DFT results

When AsCl6K2Rb (R3) is calculated with r2SCAN+rVV10, the occupation n_4p per As atom is 2.2, the occupation n_3p per Cl atom is 5.6 and the occupied Cl 3p band center relative to the valence band maximum is -1.70 eV.
We ran r²SCAN on Ba3NaO20Si6Sm3 (Ama2) and found that its occupation n_5p per Ba atom is 5.9, its occupied Ba 5p band center relative to the valence band maximum is -10.01 eV, its occupation n_5d per Sm atom is 1.2, its occupied Sm 5d band center relative to the valence band maximum is -2.39 eV, its occupation n_3p per Si atom is 0.9 and its occupied Si 3p band center relative to the valence band maximum is -3.74 eV.
When Y2Pt4P3 (I-4m2) is calculated with r²SCAN, the occupation n_4d per Y atom is 2.1, the occupied Y 4d band center relative to the Fermi level is -3.50 eV, the occupation n_5d per Pt atom is 8.8, the occupied Pt 5d band center relative to the Fermi level is -4.23 eV, the occupation n_3p per P atom is 3.7 and the occupied P 3p band center relative to the Fermi level is -5.32 eV.
When CuInTb (P-62m) is calculated with r²SCAN, the occupation n_5d per Tb atom is 2.2, the occupied Tb 5d band center relative to the Fermi level is -2.13 eV, the occupation n_3d per Cu atom is 9.7, the occupied Cu 3d band center relative to the Fermi level is -3.31 eV, the occupation n_5s per In atom is 1.2 and the occupied In 5s band center relative to the Fermi level is -5.89 eV.
We ran r²SCAN on TlYBi2O6 (R3) and found that its occupation n_6s per Tl atom is 0.8, its occupied Tl 6s band center relative to the valence band maximum is -5.54 eV, its occupation n_6p per Tl atom is 0.7, its occupied Tl 6p band center relative to the valence band maximum is -3.16 eV, its occupation n_4d per Y atom is 1.2 and its occupied Y 4d band center relative to the valence band maximum is -2.72 eV.
When C15H10ClNO4S (P-1) is calculated with r2SCAN+rVV10, the occupation n_2p per C atom is 2.7, the occupied C 2p band center relative to the valence band maximum is -5.00 eV, the occupation n_1s per H atom is 0.6, the occupied H 1s band center relative to the valence band maximum is -6.16 eV, the occupation n_2p per O atom is 4.7 and the occupied O 2p band center relative to the valence band maximum is -4.28 eV.
When InMg12Sn3 (P4/mmm) is calculated with r²SCAN, the occupation n_5s per In atom is 1.7, the occupied In 5s band center relative to the Fermi level is -5.59 eV, the occupation n_5p per In atom is 3.6, the occupied In 5p band center relative to the Fermi level is -2.44 eV, the occupation n_5s per Sn atom is 1.8 and the occupied Sn 5s band center relative to the Fermi level is -7.49 eV.
When AgAsF6 (Fm-3m) is calculated with r²SCAN, the occupation n_4d per Ag atom is 9.9, the occupied Ag 4d band center relative to the valence band maximum is -0.50 eV, the occupation n_4s per As atom is 0.6, the occupied As 4s band center relative to the valence band maximum is -11.01 eV, the occupation n_4p per As atom is 0.9 and the occupied As 4p band center relative to the valence band maximum is -7.25 eV.
When Cu2Sc2Sn (Cmmm) is calculated with r²SCAN, the occupation n_5p per Sn atom is 3.3 and the occupied Sn 5p band center relative to the Fermi level is -2.89 eV.
When Ba3O9Pd2Y (P-3m1) is calculated with r²SCAN, the occupation n_5p per Ba atom is 5.9, the occupied Ba 5p band center relative to the Fermi level is -10.58 eV, the occupation n_4d per Y atom is 1.4, the occupied Y 4d band center relative to the Fermi level is -2.91 eV, the occupation n_4d per Pd atom is 7.7 and the occupied Pd 4d band center relative to the Fermi level is -4.15 eV.
When AuPtRhZr (Pmmm) is calculated with r²SCAN, the occupation n_5d per Au atom is 9.5 and the occupied Au 5d band center relative to the Fermi level is -5.92 eV.
We ran r2SCAN+U on cubic F6MnZr and found that its occupation n_3d per Mn atom is 5.1, its occupied Mn 3d band center relative to the valence band maximum is -1.31 eV, its occupation n_4d per Zr atom is 1.5, its occupied Zr 4d band center relative to the valence band maximum is -5.12 eV, its occupation n_2p per F atom is 5.6 and its occupied F 2p band center relative to the valence band maximum is -4.14 eV.
When C12H9ClN4OS (P-1) is calculated with r2SCAN+rVV10, the occupation n_2p per C atom is 2.5, the occupied C 2p band center relative to the valence band maximum is -5.59 eV, the occupation n_1s per H atom is 0.6, the occupied H 1s band center relative to the valence band maximum is -6.66 eV, the occupation n_2p per O atom is 4.6 and the occupied O 2p band center relative to the valence band maximum is -3.88 eV.
When O7Si2ThYb (C2) is calculated with r²SCAN, the occupation n_5d per Yb atom is 0.8, the occupied Yb 5d band center relative to the valence band maximum is -7.30 eV, the occupation n_4f per Yb atom is 13.8, the occupied Yb 4f band center relative to the valence band maximum is -0.06 eV, the occupation n_6d per Th atom is 1.3 and the occupied Th 6d band center relative to the valence band maximum is -7.82 eV.
When In5Mg2 (I4/mmm) is calculated with r²SCAN, the occupation n_5s per In atom is 1.2, the occupied In 5s band center relative to the Fermi level is -5.77 eV, the occupation n_5p per In atom is 2.4 and the occupied In 5p band center relative to the Fermi level is -3.05 eV.
We ran r²SCAN on CaGe2In3La2Pd (Amm2) and found that its occupation n_5s per In atom is 1.1, its occupied In 5s band center relative to the Fermi level is -5.78 eV, its occupation n_5p per In atom is 2.1, its occupied In 5p band center relative to the Fermi level is -2.91 eV, its occupation n_4s per Ge atom is 1.4 and its occupied Ge 4s band center relative to the Fermi level is -8.47 eV.